Simulation summary

EAM (force field) gives PtCu2 (Immm) a mean atomic volume of 12.1 Å^3/atom.